First-principles data

Compound  Symmetry  System  Method  Remark  Result  experiment
tetragonal Ba2ZrSnO6  P4/mmm  neutral O vacancy defect (next to 2 Sn), 30-atom supercell, elemental reference states  DFT-PBEsol  -  ΔEf 4.40 eV  -
hexagonal Mg2PtSi  P6_3/mmc  (10-10) surface plane, 7.4-Å-thick slab  DFT (LDA)  -  work function Φ 3.47 eV  -
trigonal BaGa4Sn  P3m1  (11-20) surface plane, 7.1-Å-thick slab  PET-OMat-S (machine-learned potential)  -  γ_surf 0.35 J/m^2  -
MnNi2Ge2  Cmcm  (001) surface, 14.9 Å film  DFT-PBEsol  doubtful: it includes the strain energy of another functional's geometry  γ_surf 1.06 J/m^2  -
cubic MgZr3  Pm-3m  (111) surface plane, 7.7-Å-thick slab  PW91  -  theoretical energy gap 0.00 eV  -
trigonal NbGeCSi  P3m1  -  DFT-r2SCAN  doubtful: it includes the strain energy of another functional's geometry  ΔHf 0.12 eV/atom  -
rhombohedral GaAl5N6  R3  Mg at the Al position (site 3 of 3), 1 of 20 replaced  DFT-r2SCAN  -  theoretical max. energy gap near EF 4.052 eV; theoretical energy gap between occupied and unoccupied states 0.000 eV  -
monoclinic CdZnCl2Br2  Cm  -  PET-OMAD-S+D3(BJ) (machine-learned potential)  -  lowest optical phonon frequency at Γ (imaginary shown as negative) 55.52 cm^-1  -
monoclinic Mn2V2O7  C2/m  -  DFT-PBEsol  -  magnetic moment per atom 0.91 μB per atom  -
hexagonal WSiC2  P6_3mc  Nb at the W position, 1 of 8 replaced  DFT-PBE  -  substitutional energy -0.74 eV  -
monoclinic ZrTiO4  C2/m  (100) surface plane, 12.1-Å-thick slab  DFT-PBEsol  -  E_vac − E_CBM 4.33 eV  -
rhombohedral InGaO3  R-3  (0001) surface plane, 9.5-Å-thick slab  DFT-PBE  -  E_vac − E_CBM 4.51 eV  -
Cr3Se4  C2/m  -  DFT-PBEsol  -  theoretical energy gap 0.00 eV  -
Al2PAs  P-4m2  S substituting for As, 1 in 8  DFT-PBEsol  -  lattice parameter a 3.912 Å; unit-cell parameter c 5.590 Å; average nearest-neighbor distance at the 4-coordinate dopant site 2.436 Å; change in average atomic volume -1.260 %  -
wurtzite InN  P63mc  (10-10) surface, 6.1 Å film  DFT (LDA)  -  γ_surf 1.43 J/m^2  -
orthorhombic Mg2Zn3O5  Imm2  -  mBJ  -  theoretical max. energy gap near EF 3.194 eV; theoretical energy gap between occupied and unoccupied states 3.194 eV  Zn0.6Mg0.4O (alloy, wurtzite, P63mc): optical gap = 4.35 eV (film, 298 K, direct-gap plot, excitonic edge, barrier layer, optical transmittance)